Calculated properties

Within SCAN+rVV10, TiNiCuAl (F-43m) is found to have a volume of 12.7 Å³ per atom.
Within r2SCAN+SOC, monoclinic CuAlSeS (Cm, No. 8) is found to have a volume of 20.1 Å³ per atom.
IrSnTe4 (P-1) was studied in HSE06, where its volume equals 28.0 Å³ per atom.
Within PBEsol, orthorhombic ZrAgGa (Amm2, No. 38) is found to have a volume of 17.8 Å³ per atom.
Within LDA, tetragonal VAgGa (P4/nmm, No. 129) is found to have a volume of 14.3 Å³ per atom.
Within HSE06, cubic MgSc$_{2}$Ag (Fm$\bar{3}$m, No. 225) is found to have a volume of 21.5 Å³ per atom.
TaRuVN3 (P3) was studied in PET-OMat-S (machine-learned potential), where its volume equals 10.6 Å³ per atom.
rhombohedral ZnBiAsSe (R3m, No. 160) was studied in PBEsol, where its volume equals 28.7 Å³ per atom.
In2TiO5 (Cmcm) was studied in PBEsol, where its volume equals 13.3 Å³ per atom.
trigonal ReMoS$_{3}$Te (P3m1, No. 156) (at 3 gigapascals) was studied in vdW-DF3-opt1, where its volume equals 18.1 Å³ per atom.
monoclinic NaCd$_{2}$InSe$_{3}$S (Cm, No. 8) was studied in PBEsol, where its volume equals 28.1 Å³ per atom.
Within HISS+SOC, Zn₃SSeTe (Cm) is found to have a volume of 23.4 Å³ per atom.
cubic TaMn (Pm$\bar{3}$m, No. 221) was studied in vdW-DF3-opt2, where its volume equals 14.0 Å³ per atom.
trigonal InGa$_{2}$Al$_{3}$Sb$_{6}$ (P3m1, No. 156) (at 4 gigapascals) was studied in r2SCAN, where its volume equals 28.3 Å³ per atom.
Within r2SCAN, hexagonal Ti$_{3}$Ni$_{2}$Zn$_{3}$ (P$\bar{6}$2m, No. 189) is found to have a volume of 14.3 Å³ per atom.
Within PBEsol, tetragonal V$_{2}$B (I4/mcm, No. 140) is found to have a volume of 10.2 Å³ per atom.